orthorhombic perovskite cesium strontium chloride, wavelength: 589 by HSE06 with independent particles, at 589 nm => HSE06 refractive index at 589 nm (for photon energies below the direct gap) 1.62, Δn at 589 nm (HSE06 bands, for hν < direct Eg) 0.002
Ag₂MgSiSe₃S [Cm], (111̄) surface plane by r2SCAN (remark: perhaps lowered by a distortion) => surface energy σ 0.4 J/m^2
ordered Mg₀.₅Zn₀.₅Se₀.₅S₀.₅ [P3m1] by HSE06 => theoretical band gap Eg 3.1 eV
Si₂₄Se₄₇S [P1] by rev-vdW-DF2 => density 3.68 g cm⁻³, energy relative to competing phases 18 meV per atom